Calculated properties

1. Si0.5Ge0.5(100), with OH on each dimer's Si and H on its Ge, on alternate sides of the row, reaction Ge-H* + SiMe3(NMe2) → Ge-SiMe3* + HNMe2 (SiMe3(NMe2) = (dimethylamino)trimethylsilane), 1.22 nm² of surface per supercell: r²SCAN+rVV10 (remark: one random arrangement of the alloy) Si–Ge bond length of the newly formed bond in the product 2.41 Å
2. H-terminated Ge(111), reaction Si2H6(g) + H* → Si2H5* + H2(g) (exchange with a surface group; the molecule's Si atom gives one of its own H atoms to the leaving group, and takes the surface's) at a surface Ge atom, slab model with a 1.25 nm² lateral cell: r²SCAN+rVV10 length of the newly formed Si-Ge bond in the product 2.39 Å, length of the newly formed Si-H bond in the product 1.49 Å